HSE06@PBE gives LiCaP in P-62m, No. 189 (biaxial ε_∥ = +2%, (0001) plane) a calculated minimum direct band gap of 2.356 eV.

GW (G₀W₀@PBEsol) gives Al2PAs in P-4m2, No. 115 a calculated minimum direct band gap of 2.045 eV.

PBEsol predicts that Li2CuSb in F-43m, No. 216 (biaxial ε_∥ = +1%, (001) plane) has a calculated minimum direct band gap of 0.990 eV.

HSE06 predicts that Al3P2As in P3m1, No. 156 has a calculated minimum direct band gap of 3.249 eV.

r2SCAN+D3(BJ)-ATM predicts that Ga2Al2PAs3 in P-4m2, No. 115 has a calculated minimum direct band gap of 1.609 eV.

PBE0@PBE predicts that Cd2ZnSeTe2 in P3m1, No. 156 has a calculated minimum direct band gap of 1.544 eV.

HSE06@PBE gives WMo2S6 in Cm (+1.5% uniaxial strain along [010], other dimensions held) a calculated minimum direct band gap of 1.774 eV.

r2SCAN+rVV10 gives SbB2N3 in C2/m, No. 12 a calculated minimum direct band gap of 0.749 eV.